We ran r²SCAN on face-centered cubic Zr and found that its electrical resistivity of a square nanowire 8 nm wide at room temperature (r2SCAN, with any SOC correction) is 39.8 μΩ cm, its electron mean free time in the Drude model at room temperature is 3.4 fs, its phonon-limited resistivity at 77 K from the Ziman formula (r2SCAN, including any spin-orbit correction) is 6.66 μΩ cm, its ħω_p (r²SCAN) is 6.54 eV, its temperature coefficient of the phonon-limited resistivity at room temperature (r2SCAN, with any spin-orbit correction) is 0.348 % per K and its resistivity along the most resistive direction divided by that along the least resistive (r²SCAN, any spin-orbit correction included) is 1.00.

We ran r²SCAN on tetragonal Ge1 S3 Sc4 (I4/mmm) and found that its electrical resistivity of a square nanowire 8 nm wide at room temperature (r2SCAN, with any SOC correction) is 35.4 μΩ cm, its electron transport relaxation time τtr at room temperature (Drude model, r2SCAN, incl. any SOC correction) is 10.6 fs, its phonon-limited resistivity at 77 K from the Ziman formula (r2SCAN, including any spin-orbit correction) is 2.43 μΩ cm, its Drude plasma frequency from r2SCAN, SOC-corrected where applicable is 4.59 eV, its temperature coefficient of the phonon-limited resistivity at room temperature (r2SCAN, with any spin-orbit correction) is 0.383 % per K and its resistivity anisotropy ρ_max/ρ_min is 1.03.

When Zr₂InN MAX phase is calculated with r²SCAN, the electrical resistivity of a square nanowire 8 nm wide at room temperature (r2SCAN, with any SOC correction) is 47.8 μΩ cm, the electron mean free time in the Drude model at room temperature is 11.3 fs, the phonon-limited resistivity at 77 K from the Ziman formula (r2SCAN, including any spin-orbit correction) is 3.95 μΩ cm, the ħω_p (r²SCAN) is 3.74 eV, the temperature coefficient of the phonon-limited resistivity at room temperature (r2SCAN, with any spin-orbit correction) is 0.393 % per K and the resistivity along the most resistive direction divided by that along the least resistive (r²SCAN, any spin-orbit correction included) is 1.14.

When trigonal Ge1 S2 Y3 (P3̄m1) is calculated with r²SCAN, the electrical resistivity of a square nanowire 8 nm wide at room temperature (r2SCAN, with any SOC correction) is 64.5 μΩ cm, the electron transport relaxation time τtr at room temperature (Drude model, r2SCAN, incl. any SOC correction) is 9.2 fs, the resistivity due to phonon scattering at 77 K, calculated with Ziman's formula is 5.45 μΩ cm, the Drude plasma frequency from r2SCAN, SOC-corrected where applicable is 3.79 eV, the temperature coefficient of the phonon-limited resistivity at room temperature (r2SCAN, with any spin-orbit correction) is 0.367 % per K and the resistivity along the most resistive direction divided by that along the least resistive (r²SCAN, any spin-orbit correction included) is 1.02.

We ran r²SCAN on B2 NiAl (Pm-3m) and found that its electrical resistivity of a square nanowire 8 nm wide at room temperature (r2SCAN, with any SOC correction) is 15.1 μΩ cm, its electron transport relaxation time τtr at room temperature (Drude model, r2SCAN, incl. any SOC correction) is 16.8 fs, its phonon-limited resistivity at 77 K from the Ziman formula (r2SCAN, including any spin-orbit correction) is 0.76 μΩ cm, its Drude plasma frequency from r2SCAN, SOC-corrected where applicable is 7.30 eV, its temperature coefficient of the phonon-limited resistivity at room temperature (r2SCAN, with any spin-orbit correction) is 0.373 % per K and its resistivity along the most resistive direction divided by that along the least resistive (r²SCAN, any spin-orbit correction included) is 1.00.

When FeB-type ZrGe is calculated with r²SCAN, the electrical resistivity of a square nanowire 8 nm wide at room temperature (r2SCAN, with any SOC correction) is 69.9 μΩ cm, the electron transport relaxation time τtr at room temperature (Drude model, r2SCAN, incl. any SOC correction) is 32.1 fs, the phonon-limited resistivity at 77 K from the Ziman formula (r2SCAN, including any spin-orbit correction) is 3.69 μΩ cm, the ħω_p (r²SCAN) is 2.37 eV, the temperature coefficient of the phonon-limited resistivity at room temperature (r2SCAN, with any spin-orbit correction) is 0.370 % per K and the resistivity along the most resistive direction divided by that along the least resistive (r²SCAN, any spin-orbit correction included) is 1.14.

We ran r²SCAN on tetragonal O1 Sc1 V1 (P4/nmm) and found that its electrical resistivity of a square nanowire 8 nm wide at room temperature (r2SCAN, with any SOC correction) is 29.0 μΩ cm, its electron transport relaxation time τtr at room temperature (Drude model, r2SCAN, incl. any SOC correction) is 21.5 fs, its phonon-limited resistivity at 77 K from the Ziman formula (r2SCAN, including any spin-orbit correction) is 0.92 μΩ cm, its Drude plasma frequency from r2SCAN, SOC-corrected where applicable is 3.85 eV, its temperature coefficient of resistivity (TCR) due to electron-phonon scattering at room temperature is 0.433 % per K and its resistivity along the most resistive direction divided by that along the least resistive (r²SCAN, any spin-orbit correction included) is 1.37.

When rhombohedral La1 N2 Ti1 (R3̄m) (spin-orbit: if heavy) is calculated with r²SCAN, the electrical resistivity of a square nanowire 8 nm wide at room temperature (r2SCAN, with any SOC correction) is 45.6 μΩ cm.